Computed values

crystal; space group; method; result
orthorhombic Sr3As4; Fdd2, #43; diffusion Monte Carlo on cohesion (with LDA's fixed nodes, against r2SCAN); ΔE_coh (DMC − DFT) -0.11 eV per atom
tetragonal SnBeAg2S4; I-4, #82; r2SCAN+rVV10; net magnetization 0.00 μB/atom
MoAlGe; P3212; r²SCAN; formation energy per atom -0.27 eV per atom
orthorhombic V3Ca5O12 (100) surface; Pnma, #62; r²SCAN; WF 3.55 eV